According to PBEsol+D3(BJ), monoclinic Cu2ZnSnSSe3 in Cm ((001)-plane biaxial strain: +2%) has a strain-induced change in total energy of 3.662 meV atom⁻¹ and an avg. in-plane stress (+ = tension) of 1.383 GPa.
At the r2SCAN level, SnSe2O6 in Pa-3 (+1.5% uniaxial strain along [001]) shows a strain-induced change in total energy of 0.265 meV atom⁻¹ and a tension-positive uniaxial stress of 0.486 GPa.
According to PET-OMat-S (machine-learned potential), Rb2AgMnF6 in Fm-3m (+0.8% uniaxial strain along [111]) has a strain-induced change in total energy of 0.143 meV atom⁻¹ and a tension-positive uniaxial stress of 0.334 GPa.
According to vdW-DF-C09, PdS2 in Pbca (-1.6% biaxial strain in the (001) plane) has a strain-induced change in total energy of 2.116 meV atom⁻¹ and an avg. in-plane stress (+ = tension) of -1.285 GPa.
At the PET-OMat-S (machine-learned potential) level, InGaMgO4 in R3m (+3% biaxial strain in the (0001) plane) shows a strain-induced change in total energy of 15.94 meV atom⁻¹ and an avg. in-plane stress (+ = tension) of 6.709 GPa.
At the PBE+D3 level, rhombohedral Mg2AsCl in R3m ((0001)-plane biaxial strain: -3%) shows a strain-induced change in total energy of 12.50 meV atom⁻¹ and an avg. in-plane stress (+ = tension) of -2.693 GPa.
At the PET-MAD-S 1.6 (machine-learned potential) level, rhombohedral SrZrN2 in R-3m ((0001) in-plane biaxial strain of -2.4%, no out-of-plane cell relaxation) shows a strain-induced change in total energy of 21.87 meV atom⁻¹ and an avg. in-plane stress (+ = tension) of -10.55 GPa.
According to PET-OMat-S+D3(BJ) (machine-learned potential), orthorhombic Ta2O5 (tantala) in Cmmm ((001)-plane biaxial strain: +0.5%) has a strain-induced change in total energy of 1.244 meV atom⁻¹ and an avg. in-plane stress (+ = tension) of 2.792 GPa.
At the LDA level, Ge2SbGaTe5 in P3m1 (+1.5% biaxial strain in the (0001) plane) shows a strain-induced change in total energy of 2.447 meV atom⁻¹ and an avg. in-plane stress (+ = tension) of 1.001 GPa.
At the PBEsol level, CdZn3SO3 in Pm (+1.5% biaxial strain in the (001) plane) shows a strain-induced change in total energy of 2.331 meV atom⁻¹ and an avg. in-plane stress (+ = tension) of 1.649 GPa.
At the MACE-MPA-0 (machine-learned potential) level, ε-Ag3Sn ((001)-plane biaxial strain: +1.2%) shows a strain-induced change in total energy of 1.267 meV atom⁻¹ and an avg. in-plane stress (+ = tension) of 0.862 GPa.
According to SevenNet-0 (machine-learned potential), orthorhombic Ni2GeSi in Pmn2_1 (-3.6% [100] uniaxial strain) has a strain-induced change in total energy of 1.175 meV atom⁻¹ and a tension-positive uniaxial stress of -0.756 GPa.
At the PBE+D3(BJ) level, Mo2SSe2Te in P3m1 (+0.5% biaxial strain in the (0001) plane) shows a strain-induced change in total energy of 0.583 meV atom⁻¹ and an avg. in-plane stress (+ = tension) of 1.062 GPa.
According to PBE+D3, rock-salt LaP in Fm-3m (+2.4% shear strain between [110] and [001]) has a strain-induced change in total energy of 1.528 meV atom⁻¹ and a shear stress of 0.745 GPa.
According to r²SCAN+rVV10, tetragonal Sn2GeSi in P-4m2 ((001)-plane biaxial strain: -1.5%) has a strain-induced change in total energy of 4.252 meV atom⁻¹ and an avg. in-plane stress (+ = tension) of -1.661 GPa.
According to r²SCAN+rVV10, monoclinic Ge4Se3Te in Pm ((001)-plane biaxial strain: -3%) has a strain-induced change in total energy of 14.70 meV atom⁻¹ and an avg. in-plane stress (+ = tension) of -3.289 GPa.
At the Tersoff (force field) level, zinc-blende SiGe in F-43m (+3.6% biaxial strain in the (110) plane, other dimensions held) shows a strain-induced change in total energy of 33.84 meV atom⁻¹ and an avg. in-plane stress (+ = tension) of 6.535 GPa.
According to PET-OMat-S (machine-learned potential), TaWO4 in P-421m (+3% uniaxial strain along [100], other dimensions held) has a strain-induced change in total energy of 9.167 meV atom⁻¹ and a tension-positive uniaxial stress of 7.654 GPa.
At the SevenNet-l3i5 (machine-learned potential) level, TlBiSe2 in R-3m (+2% biaxial strain in the (0001) plane, other dimensions held) shows a strain-induced change in total energy of 5.706 meV atom⁻¹ and an avg. in-plane stress (+ = tension) of 1.433 GPa.
At the MEAM (force field) level, tetragonal FePt3 in P4/mmm (+1.6% axial strain along [001] at fixed cross-section) shows a strain-induced change in total energy of 3.583 meV atom⁻¹ and a tension-positive uniaxial stress of 4.976 GPa.
At the PET-OMAD-S+D3(BJ) (machine-learned potential) level, wurtzite InP in P63mc (+2% biaxial strain in the (0001) plane) shows a strain-induced change in total energy of 8.188 meV atom⁻¹ and an avg. in-plane stress (+ = tension) of 2.615 GPa.
At the PET-OMAD-S+D3(BJ) (machine-learned potential) level, orthorhombic Ta3NbO10 in Amm2 ((001)-plane biaxial strain: -2.4%) shows a strain-induced change in total energy of 9.983 meV atom⁻¹ and an avg. in-plane stress (+ = tension) of -4.001 GPa.
According to revPBE, cubic Ni2AgSn in Fm-3m ((111)-plane biaxial strain: +0.8%) (remark: doubtful: it includes the strain energy of another functional's geometry) has a strain-induced change in total energy of -1.166 meV atom⁻¹.
At the LDA level, hexagonal La2O3 in P-3m1 (-0.75% uniaxial strain along [1-100]) shows a strain-induced change in total energy of 0.304 meV atom⁻¹ and a tension-positive uniaxial stress of -0.820 GPa.
According to PBE, In2PAs in P-4m2 (-3% biaxial strain in the (001) plane) has a strain-induced change in total energy of 13.27 meV atom⁻¹ and an avg. in-plane stress (+ = tension) of -2.527 GPa.
According to LDA, trigonal MnFe5Se6 in P-3m1 ((0001)-plane biaxial strain: +1.2%) (remark: doubtful) has a strain-induced change in total energy of 2.908 meV atom⁻¹.
According to PET-OMat-S (machine-learned potential), rhombohedral AlBiFe2O6 in R3 (-3% [0001] uniaxial strain) has a strain-induced change in total energy of 5.588 meV atom⁻¹ and a tension-positive uniaxial stress of -5.327 GPa.
According to revPBE, monoclinic ScCu2InO4 in P2/m ((001) in-plane biaxial strain of +1%, no out-of-plane cell relaxation) has a strain-induced change in total energy of 1.995 meV atom⁻¹ and an avg. in-plane stress (+ = tension) of 2.180 GPa.
According to SevenNet-l3i5 (machine-learned potential), BaPbHf2O6 in P4/mmm (-1% biaxial strain in the (001) plane) has a strain-induced change in total energy of 3.290 meV atom⁻¹ and an avg. in-plane stress (+ = tension) of -3.692 GPa.
At the rev-vdW-DF2 level, trigonal CdGeSb2Te5 in P3m1 ((0001)-plane biaxial strain: +1%) shows a strain-induced change in total energy of 1.253 meV atom⁻¹ and an avg. in-plane stress (+ = tension) of 0.668 GPa.
According to PBE+D3(BJ), tetragonal AlPS4 (aluminum thiophosphate) in P-42c ((001)-plane biaxial strain: +2%) has a strain-induced change in total energy of 3.271 meV atom⁻¹ and an avg. in-plane stress (+ = tension) of 1.132 GPa.
At the PET-OMat-S (machine-learned potential) level, tetragonal Ba2SrTi3O9 in P4/mmm (-4.5% axial strain along [100] at fixed cross-section) shows a strain-induced change in total energy of 27.18 meV atom⁻¹ and a tension-positive uniaxial stress of -16.27 GPa.